Simulation summary

| compound | system | method | remark | peak total electron-impact ionization cross section [Å²] | electron energy at the peak of the ionization cross section [eV] |
|---|---|---|---|---|---|
| gaseous TiCl3(NEt2) | name: trichloro(diethylamido)titanium | binary-encounter-Bethe (BEB) theory on Hartree-Fock orbitals with an ωB97M-V threshold | not checked against measurements; Hartree-Fock's electronic state may differ from DFT's | 23.9 | 76 |
| gaseous W(CO)2(NH3) | name: amminedicarbonyltungsten | binary-encounter-Bethe (BEB) theory on Hartree-Fock orbitals with an ωB97M-V threshold | not checked against measurements; Hartree-Fock's electronic state may differ from DFT's | 15.3 | 75 |
| gaseous Ni(EtCp) | name: (ethylcyclopentadienyl)nickel | binary-encounter-Bethe (BEB) theory on Hartree-Fock orbitals with an ωB97M-V threshold | not checked against measurements; Hartree-Fock's electronic state may differ from DFT's | 19.1 | 82 |
| gaseous SiF3(NEtMe) | name: (ethylmethylamino)trifluorosilane | binary-encounter-Bethe (BEB) theory on Hartree-Fock orbitals with an ωB97M-V threshold | not checked against measurements | 14.1 | 92 |
| gaseous GeBr | name: bromogermylidyne radical | binary-encounter-Bethe (BEB) theory on Hartree-Fock orbitals with an ωB97M-V threshold | not checked against measurements | 8.32 | 53 |
| gaseous ZrF2(NH2) | name: amidodifluorozirconium | binary-encounter-Bethe (BEB) theory on Hartree-Fock orbitals with an ωB97M-V threshold | not checked against measurements; Hartree-Fock's electronic state may differ from DFT's | 8.39 | 92 |
| gaseous WS | name: tungsten monosulfide | binary-encounter-Bethe (BEB) theory on Hartree-Fock orbitals with an ωB97M-V threshold | not checked against measurements; its ionization threshold is unsure; Hartree-Fock's electronic state may differ from DFT's; a ground state's spin is unsure | 9.01 | 58 |
| gaseous InMe(NH2)2 | name: diamido(methyl)indium | binary-encounter-Bethe (BEB) theory on Hartree-Fock orbitals with an ωB97M-V threshold | not checked against measurements | 12.3 | 78 |
| gaseous OsCl4 | name: osmium tetrachloride | binary-encounter-Bethe (BEB) theory on Hartree-Fock orbitals with an ωB97M-V threshold | not checked against measurements; Hartree-Fock's electronic state may differ from DFT's; a ground state's spin is unsure | 16.2 | 74 |
| gaseous PH2(CF3) | name: (trifluoromethyl)phosphine | binary-encounter-Bethe (BEB) theory on Hartree-Fock orbitals with an ωB97M-V threshold | not checked against measurements | 7.75 | 96 |
| gaseous [AlF3]2 | name: aluminium trifluoride dimer | binary-encounter-Bethe (BEB) theory on Hartree-Fock orbitals with an ωB97M-V threshold | not checked against measurements; its ionization threshold is unsure | 9.11 | 121 |
| gaseous Sr(O2CH) | name: (formato)strontium | binary-encounter-Bethe (BEB) theory on Hartree-Fock orbitals with an ωB97M-V threshold | not checked against measurements | 8.85 | 58 |
| gaseous CrI2 | name: chromium diiodide | binary-encounter-Bethe (BEB) theory on Hartree-Fock orbitals with an ωB97M-V threshold | not checked against measurements; its ionization threshold is unsure; Hartree-Fock's electronic state may differ from DFT's | 13.8 | 54 |
| gaseous SOBr2 | name: thionyl bromide | binary-encounter-Bethe (BEB) theory on Hartree-Fock orbitals with an ωB97M-V threshold | not checked against measurements | 11.4 | 72 |
| gaseous SiMe2I | name: iododimethylsilicon | binary-encounter-Bethe (BEB) theory on Hartree-Fock orbitals with an ωB97M-V threshold | not checked against measurements | 14.5 | 61 |
| gaseous Si(NMe2)3(OH) | name: tris(dimethylamino)(hydroxy)silane | binary-encounter-Bethe (BEB) theory on Hartree-Fock orbitals with an ωB97M-V threshold | not checked against measurements | 27.2 | 78 |
| gaseous BH3(PH3) | name: trihydrido(phosphine)boron | binary-encounter-Bethe (BEB) theory on Hartree-Fock orbitals with an ωB97M-V threshold | not checked against measurements | 8.20 | 62 |
| gaseous GeMe3(CH2Ph) | name: (benzyl)trimethylgermane | binary-encounter-Bethe (BEB) theory on Hartree-Fock orbitals with an ωB97M-V threshold | not checked against measurements | 27.2 | 72 |
| gaseous WMe6 | name: hexamethyltungsten | binary-encounter-Bethe (BEB) theory on Hartree-Fock orbitals with an ωB97M-V threshold | not checked against measurements; Hartree-Fock's electronic state may differ from DFT's | 23.4 | 72 |
| gaseous Y(OH)2 | name: dihydroxoyttrium | binary-encounter-Bethe (BEB) theory on Hartree-Fock orbitals with an ωB97M-V threshold | not checked against measurements; Hartree-Fock's electronic state may differ from DFT's | 8.53 | 72 |
| gaseous AlCl3(PH3) | name: trichloro(phosphine)aluminium | binary-encounter-Bethe (BEB) theory on Hartree-Fock orbitals with an ωB97M-V threshold | not checked against measurements | 16.3 | 67 |
| gaseous SiMe2(nPr) | name: dimethyl(propyl)silicon | binary-encounter-Bethe (BEB) theory on Hartree-Fock orbitals with an ωB97M-V threshold | not checked against measurements | 17.6 | 70 |
| gaseous SnH3(SH) | name: trihydrido(sulfanyl)tin | binary-encounter-Bethe (BEB) theory on Hartree-Fock orbitals with an ωB97M-V threshold | not checked against measurements | 9.27 | 58 |
| gaseous TiF2(OH)2 | name: difluorodihydroxotitanium | binary-encounter-Bethe (BEB) theory on Hartree-Fock orbitals with an ωB97M-V threshold | not checked against measurements; Hartree-Fock's electronic state may differ from DFT's | 8.18 | 109 |